Computed values

1. Al for Ge in the film (site 4, with 2 Ti, 3 Ge and 1 Si as neighbours) at a contact of amorphous Ti0.33(Si,Ge)0.67 on Si0.5Ge0.5, sample 4: HSE06 + spin-orbit coupling segregation energy relative to the bulk -1.33 eV, electron barrier height shift 0.0115 eV
2. oxygen adsorbed on Co(0001) strained by -3%: the mean of r2SCAN and BEEF-vdW O adsorption energy at 1/4 ML coverage -2.43 eV, adsorption energy of oxygen on increasing the coverage from 1/4 to 1/2 ML -1.42 eV, oxygen adsorption energy for the coverage step from 1/2 to 1 ML -0.44 eV, out-of-plane O vibration frequency at 1/4 monolayer 523 cm⁻¹, energy of interchanging the first and second layers of the O-covered surface 0.00 eV atom⁻¹